{"compound": "K2SnSe3", "space_group": "P-1", "system": "at 300 K", "method": "r²SCAN+rVV10", "phonon frequency below which 50% of the heat is carried [cm-1]": 24, "phonon frequency below which 90% of the heat is carried [cm-1]": 79}
{"compound": "LaCoIrO6", "space_group": "P312, no. 149", "system": "600 K", "method": "r²SCAN+U", "phonon frequency below which 50% of the heat is carried [cm-1]": 68, "phonon frequency below which 90% of the heat is carried [cm-1]": 270}
{"compound": "MgIn2(BO3)2", "space_group": "P-1, no. 2", "system": "300 K", "method": "r2SCAN", "median speed of the phonons responsible for heat conduction along the hardest heat-flow direction [km s⁻¹]": 1.5, "median τ_ph (heat carriers, lowest-κ direction) [ps]": 9.2}
{"compound": "BaGeV2O8", "space_group": "P-3", "system": "at 600 K", "method": "r2SCAN", "cubic force at classical thermal amplitudes (% of harmonic)": 20, "four-phonon percentage of the total scattering rate of heat-carrying phonons": 23, "coherence contribution to lattice thermal conductivity in percent": 38}